DFT results

Crystal  Space group  Theory  Stiffness matrix element C33 [GPa]  Stiffness matrix element C44 [GPa]  Stiffness matrix element C66 [GPa]
NbIr  P4/mmm  BLYP  392  107  42.1
Co3O4  Fd-3m  HSEsol  348  124  124
zinc blende cadmium(II) selenide  F-43m, No. 216  LAK  61.2  20.9  20.9
CsCl-type TmCd  Pm-3m  SCAN  91.4  52.2  52.2